Simulation summary

With r2SCAN, we obtain for C12H12Cl2N4O4Pd (Cc) a non-SOC r2SCAN band gap of 2.06 eV.